spin-polarised G0W0 from HSE06 run on FeO (iron(II) oxide) (space group Immm), start: HSE06 finished: margin from the conduction edge up to the lowest empty d level by G0W0 from HSE06 = 1.14 eV